formula	space group	system	method	remark	result
Ir(111) surface carrying 3.9 adsorbed oxygen atoms per nm², with no termination before adsorption	-	in-plane supercell area: 0.76 nm2	RPBE//r2SCAN+rVV10	r2SCAN+rVV10 missed its lab check on level shifts	work function 5.64 eV; change in work function from the unmodified surface 0.28 eV
HfZrO$_{4}$	Pc	oxygen divacancy (V$_{O}$–V$_{O}$), O site with Hf×2, Zr×2 at ⟨d⟩ = 2.19 Å plus O site with Hf×2, Zr×2 at ⟨d⟩ = 2.19 Å, spin moment 1 μB at q = +1, 0 μB at q = 0, metastable configuration for q = +1	r²SCAN	such barriers missed their lab check, and real ones can be far lower	classical capture barrier from the configuration-coordinate curves (electron capture at charge +1) 0.14 eV; Marcus capture barrier (electron capture at charge +1) 0.14 eV